First-principles data

- PdIn$_{2}$ (space group P4/nmm, No. 129): LDA average DOS within approximately ±0.2 eV of the Fermi level 0.279 states/eV per atom
- MgTi$_{2}$W (space group P4/mmm, No. 123): HSE06 average DOS within approximately ±0.2 eV of the Fermi level 0.628 states/eV per atom, mean Fermi velocity ⟨v$_{F}$⟩ 2.939 10⁵ m/s
- Pd$_{5}$AuCu$_{2}$ (space group I4/mmm, No. 139): HSE12s average DOS within approximately ±0.2 eV of the Fermi level 0.555 states/eV per atom
- NiAu3 (space group P4/mmm), -4.5% biaxial strain in the (001) plane: rev-vdW-DF2 average DOS within approximately ±0.2 eV of the Fermi level 0.625 states/eV per atom, mean Fermi velocity ⟨v$_{F}$⟩ 5.131 10⁵ m/s
- Ga$_{2}$NSb (space group Pmc2$_{1}$, No. 26), at 6 GPa: SOGGA average DOS within approximately ±0.2 eV of the Fermi level 0.233 states/eV per atom
- Rh$_{3}$Cd (space group P6$_{3}$/mmc, No. 194): r2SCAN+SOC (remark: doubtful) average DOS within approximately ±0.2 eV of the Fermi level 1.170 states/eV per atom
- HfCuRhIn (space group F-43m): HSE06 average DOS within approximately ±0.2 eV of the Fermi level 0.499 states/eV per atom, mean Fermi velocity ⟨v$_{F}$⟩ 5.121 10⁵ m/s
- MnAlTe (space group F-43m, No. 216): HSE06 (remark: not the ground state) average DOS within approximately ±0.2 eV of the Fermi level 0.657 states/eV per atom, spin polarization P close to the Fermi level -23.69 %, maximum atom-resolved spin moment 4.598 μ_B
- Ge$_{2}$SiC (space group Pmm2, No. 25), +3% biaxial strain in the (001) plane, other dimensions held: r2SCAN+D3(BJ)-ATM average DOS within approximately ±0.2 eV of the Fermi level 0.204 states/eV per atom, mean Fermi velocity ⟨v$_{F}$⟩ 9.047 10⁵ m/s
- Rh$_{2}$Al$_{3}$ (space group P-3m1, No. 164), on the lattice of Pt2Al3: PBEsol average DOS within approximately ±0.2 eV of the Fermi level 0.592 states/eV per atom
- HfTiVSi$_{6}$ (space group Cm, No. 8): N12 average DOS within approximately ±0.2 eV of the Fermi level 0.536 states/eV per atom
- ZrAu$_{2}$Ga (space group Fm-3m, No. 225), on the lattice of ZrCu2Ga: WC average DOS within approximately ±0.2 eV of the Fermi level 0.299 states/eV per atom
- Nb$_{4}$Co$_{3}$Ir (space group I4/mmm, No. 139), -3% uniaxial strain along [110]: HSE06 average DOS within approximately ±0.2 eV of the Fermi level 0.755 states/eV per atom, energy relative to the unstrained structure 3.702 meV per atom, uniaxial stress (tension positive) -2.869 GPa
- Fe$_{2}$Co$_{3}$Ge (space group P-3m1, No. 164), -3% uniaxial strain along [0001], other dimensions held: r²SCAN average DOS within approximately ±0.2 eV of the Fermi level 0.269 states/eV per atom, spin polarization P close to the Fermi level 7.93 %, maximum atom-resolved spin moment 3.122 μ_B, energy relative to the unstrained structure 13.91 meV per atom, uniaxial stress (tension positive) -13.37 GPa
- Pt$_{7}$Te (space group Fm-3m, No. 225): HSE12 average DOS within approximately ±0.2 eV of the Fermi level 0.864 states/eV per atom
- HfZrRu2Sb2 (space group P-4m2), -1.2% uniaxial strain along [110]: vdW-DF3-opt1 average DOS within approximately ±0.2 eV of the Fermi level 1.308 states/eV per atom, energy relative to the unstrained structure 1.473 meV per atom, uniaxial stress (tension positive) -1.865 GPa
- NbPd$_{4}$ (space group I4/m, No. 87): AM05 average DOS within approximately ±0.2 eV of the Fermi level 0.768 states/eV per atom
- La$_{2}$YGe (space group P4/mmm, No. 123): r2SCAN+SOC average DOS within approximately ±0.2 eV of the Fermi level 1.117 states/eV per atom, mean Fermi velocity ⟨v$_{F}$⟩ 3.544 10⁵ m/s
- NbTiFe (space group Imma): optB88-vdW average DOS within approximately ±0.2 eV of the Fermi level 1.070 states/eV per atom, spin polarization P close to the Fermi level 15.71 %, maximum atom-resolved spin moment 1.087 μ_B
- Mo2Ru (space group P4/mmm): LDA average DOS within approximately ±0.2 eV of the Fermi level 1.325 states/eV per atom
- Zr$_{2}$CS MAX phase, -3% biaxial strain in the (10-10) plane: HSE06 average DOS within approximately ±0.2 eV of the Fermi level 0.147 states/eV per atom
- CaGaN (space group P4/nmm): HSE06 average DOS within approximately ±0.2 eV of the Fermi level 0.120 states/eV per atom
- TiNbN$_{2}$ (space group Pmma, No. 51): HSE06 average DOS within approximately ±0.2 eV of the Fermi level 0.342 states/eV per atom
- YScSb$_{2}$ (space group R-3m, No. 166): WC average DOS within approximately ±0.2 eV of the Fermi level 0.171 states/eV per atom, mean Fermi velocity ⟨v$_{F}$⟩ 6.788 10⁵ m/s
- CuIn2SnBi (space group P3m1): WC average DOS within approximately ±0.2 eV of the Fermi level 0.539 states/eV per atom
- Ru$_{2}$Al$_{3}$ (space group I4/mmm, No. 139): vdW-DF-C09 average DOS within approximately ±0.2 eV of the Fermi level 0.285 states/eV per atom
- WN (space group Cm, No. 8): optB86b-vdW average DOS within approximately ±0.2 eV of the Fermi level 0.132 states/eV per atom
- LaAg4Si2 (space group I4/mmm): WC average DOS within approximately ±0.2 eV of the Fermi level 0.344 states/eV per atom
- Ta2W4Ru (space group R-3m): PBEsol average DOS within approximately ±0.2 eV of the Fermi level 0.614 states/eV per atom, G$_{H}$ 129.1 GPa, E$_{VRH}$ 337.3 GPa, elastic modulus C$_{11}$ 464.7 GPa, elastic modulus C$_{12}$ 212.1 GPa, elastic modulus C$_{13}$ 202.8 GPa
- LuIr$_{4}$Au (space group F-43m, No. 216), on the lattice of LuNi4Au: optB86b-vdW+SOC average DOS within approximately ±0.2 eV of the Fermi level 0.795 states/eV per atom
- RhPt$_{2}$Sn (space group P4/mmm, No. 123): PBEsol average DOS within approximately ±0.2 eV of the Fermi level 0.627 states/eV per atom, mean Fermi velocity ⟨v$_{F}$⟩ 3.068 10⁵ m/s
- MgAu$_{3}$ (space group I4/mmm, No. 139), on the lattice of TiAu3: r²SCAN average DOS within approximately ±0.2 eV of the Fermi level 0.267 states/eV per atom, mean Fermi velocity ⟨v$_{F}$⟩ 13.18 10⁵ m/s, polarization-averaged intraband plasma energy 8.517 eV, in-plane Drude plasma frequency 8.446 eV, c-axis Drude plasma frequency 8.658 eV, direction-averaged ρλ 9.131 10⁻¹⁶ Ω m²